r²SCAN+rVV10 run on SrPmAgTe3 [P21/m] finished: effective electron mass in the b direction = 0.25 m0, m_e* at 3° from a = 0.33 m0, electron effective mass in a direction tilted 3 degrees from the perpendicular to the ab plane = 3.9 m0
r²SCAN+U run on Np₃O₁₂Rb₂Sc [C2/m] finished: mean Bader atomic volume of rubidium = 31.7 Å^3, mean Bader atomic volume of scandium = 8.3 Å^3, mean Bader atomic volume of neptunium = 13.8 Å^3, mean Bader atomic volume of oxygen = 16.9 Å^3
r²SCAN+rVV10 run on KTbTe₄ [P4/nbm] finished: m_e* = 0.58 m0
r2SCAN run on Al₃CoCuNiZr₃ [P6̄] finished: nearest-neighbour bond length d(Ni–Al) = 2.44 Å, nearest-neighbour bond length d(Cu–Al) = 2.64 Å, nearest-neighbour bond length d(Zr–Co) = 2.66 Å
r²SCAN+rVV10 run on Li2BaBr4 [I-42d] finished: electron DOS mass m_de = 0.38 m0, N_C (300 K) = 5.8e+18 per cm³, energy of the next conduction band above the lowest one = 0.48 eV, hole effective mass m_h* = 3.6 m0, density-of-states mass m_d* for holes = 3.8 m0, valence-band effective DOS at room temperature = 1.8e+20 per cm³
r²SCAN+rVV10 run on CuH2C10O4F12 [P-1] finished: elastic tensor component C45 = -4.1 GPa, elastic tensor component C46 = 0.8 GPa, elastic tensor component C56 = -1.2 GPa
r2SCAN run on AuLuPbS₃ [Cmcm] finished: ⟨q_Bader⟩(Pb) = 1.10 e, ⟨q_Bader⟩(Lu) = 2.02 e, ⟨q_Bader⟩(Au) = 0.02 e, ⟨q_Bader⟩(S) = -1.05 e
r²SCAN+rVV10 run on GdAuS2 [R-3m] finished: nearest-neighbour bond length d(Au–S) = 2.28 Å, nearest-neighbour bond length d(Gd–S) = 2.76 Å
r2SCAN run on BiO₂Y₂ [I4/mmm] finished: compression modulus = 76 GPa
r²SCAN+rVV10 run on Br₅CaHgRb [C2/c] finished: formation energy from the elements = -1.5 eV per atom
r2SCAN run on Au₁₂CuPd₃ [P4/mmm] finished: optical dielectric constant (real part, 633 nm) = -7.6, optical dielectric constant (imaginary part, 633 nm) = 12
r2SCAN run on Ca₂GeIr₃ [R3̄m] finished: resistivity–mean free path product along the worst axis = 15.5 ×10⁻¹⁶ Ω m²
r2SCAN run on Ga₂NNi₆ [P4/mmm] finished: J_s = 0.032 T, spin polarisation at the Fermi level = -15 %
r2SCAN run on Er2Zn17 [R-3m] (remark: 4f levels left out) finished: calculated electronic band gap = 0.0 eV
r²SCAN+U run on Mo₉O₂₅ [Pc] finished: energy separation to the next valence band of the same spin = 0.00 eV
r2SCAN run on AgAl₄Au₅ [Immm] finished: DOS at E_F with SOC = 0.28 per eV per atom